DFT results

Task: estimate the PBE result for the (10-10) ZrN surface in No. 194 (film 5.5 angstroms in thickness) (remark: doubtful: it includes the strain energy of another functional's geometry).
Answer: E_surf 1.44 J/m^2

Task: estimate the PBE result for NbAl5 in No. 182 (remark: doubtful).
Answer: electronic DOS in a window of about ±0.4 eV centered on the Fermi energy 0.505 states/eV per atom

Task: estimate the PBE result for the (110) fcc Fe surface (film 9.9 angstroms in thickness).
Answer: magnetic moment 2.05 μB/atom

Task: estimate the LDA result for the (001) surface of InI in Cmcm (4.7 Å film).
Answer: VBM depth below vacuum 5.64 eV